a (001) superlattice of rutile TiO2 and SnO2, 5 and 1 cation planes in turn, stress-free
functional: HSE06 on r2SCAN+rVV10 geometries
remark: not checked against measurements; the rutile cell can't hold a distortion that may lower it
energy with respect to 0.833 rutile TiO2 + 0.167 rutile SnO2: 46.9 meV per formula unit

YIrGe (Pnma), r2SCAN structure, axes b < a < c
functional: r2SCAN + Boltzmann transport with a constant relaxation time
remark: this method missed its lab check on Hall coefficients for a constant mean free path; the mean Hall coefficient's sign depends on the scattering that is assumed
initial slope dρ_H/dB of the ordinary Hall resistivity for B ∥ a at 295 K (negative if electron-like): 5.52 ×10⁻¹⁰ m³/C
295 K ordinary Hall coeff. (low field, B along b, − for electrons, + for holes): 1.94 ×10⁻¹⁰ m³/C
low-field ordinary Hall coefficient RH at 295 K for B ∥ c: -3.54 ×10⁻¹⁰ m³/C
ordinary RH at 295 K (low-field limit, directional average, negative if electron-like): 1.31 ×10⁻¹⁰ m³/C

the reaction Ni(CH2CHCH2)Cp(g) + 1.089 AlH(CH3)2(g) → NiAl(s) + 0.08929 AlCp(g) + 1.946 CpH(g) + 11/4 H2(g)
functional: rev-vdW-DF2
remark: this method missed its lab check, putting depositions too far uphill
ZPE-uncorrected reaction energy (electronic energies only): -0.80 eV
reaction Gibbs energy at 200 °C with all gaseous species at partial pressures of 1 bar: -2.35 eV
reaction Gibbs energy at 300 °C with all gaseous species at partial pressures of 1 bar: -2.60 eV
reaction Gibbs energy at 400 °C with all gaseous species at partial pressures of 1 bar: -2.85 eV

Cu(111) (clean surface), surface Cu atom (bonded to 9 Cu, and to Si of the adsorbate; level with the adsorbate-free surface's top heavy atom; Cu-Cu 2.49 to 2.59 Å, Cu-adsorbate Si 2.28 Å) beside the adsorbed product of the step SiH2Cl2 → SiH2Cl* + Cl*, coverage 1.14 per nm²
functional: RPBE ΔSCF on r2SCAN+rVV10 geometries
remark: its lab check passed, but had no case like this; the product may have lower forms
Cu 2p3/2 core-level binding energy (CLBE, Fermi-level reference, aligned to one measured peak): 933.12 eV
binding energy offset of the copper 2p3/2 photoemission peak from the substrate's own peak: 0.31 eV

Mo(110)-(2×1)-O (θ = 1/2, 3-fold hollow sites), C atom (bonded to 2 F and C, and to Mo of the surface; one of 2 alike) of intact adsorbed hexafluorobutadiene, coverage 0.89 per nm²
functional: r2SCAN on r2SCAN+rVV10 geometries
remark: a bond of the surface opens
ground-state Bader charge of C: 0.81 e
Bader charge on C in the core-hole state, including the charge of the hole: 0.11 e
adsorbate Bader electron gain in the core-hole state (overstates charge transfer): 0.69
difference between the highest and lowest initial-state C 1s shifts of like atoms: 0.14 eV

amorphous HfO2 film surface with an areal OH density of 6.7/nm², reaction OH* + PhCOOH → C7H5O2* + H2O (PhCOOH = benzoic acid), 1.19 nm² cell
functional: r2SCAN+rVV10
remark: not checked against measurements; one patch of a glass that a learned potential made; other bonds change too
ΔE_rxn (separated reactants → separated products): 0.11 eV
desorption energy of the gaseous by-product: 1.81 eV

isolated system of one neutral calcium atom and one neutral ruthenium atom, lowest electronic state found, spin-unrestricted
functional: scalar-relativistic Hartree-Fock
remark: unlike r2SCAN's
number of excess majority-spin electrons at a distance of 1.6 Å: 2

Mo3 adsorbed on single-layer 1T-SnS2, lowest form found, unreacted with the surface
functional: r2SCAN+rVV10
remark: this method missed its lab check; a much lower form may have been missed; rests on an intact structure that is metastable against reacting with the surface; the flat form isn't level
energy gain per atom on clustering of isolated adatoms (positive if clustering is favourable): -0.30 eV
reaction energy for cluster(N) → cluster(N−1) + isolated adatom, all adsorbed: 0.17 eV
energy per atom relative to the bulk metal: 2.52 eV
mean adsorption energy per atom relative to free atoms (positive = exothermic): 3.47 eV